First-principles data

Q: What does DFT-PBEsol give for N2ScY [R3m, #160]?
A: The theoretical minimum direct energy gap is 2.171 eV.

Task: estimate the DFT-PBEsol result for beta1-NiZn [P4/mmm].
Answer: Debye characteristic temperature from elastic data 416.2 K

Q: What does vdW-DF2 give for Sb2Ti [I4/mcm, #140] (+0.5% equibiaxial strain in (001))?
A: The theoretical energy band gap is 0.0 eV.

Q: What does DFT (r2SCAN) give for MoNbTa [I4mm, #107] (in the TaWMo lattice)?
A: The phonon-limited basal-plane resistivity at 300 K is 8.219 uOhm cm, the c-axis resistivity due to electron-phonon scattering at 300 K is 12.53 uOhm cm, the total EPC strength λ is 0.501 and the electron MFP at 300 K is 7.849 nm.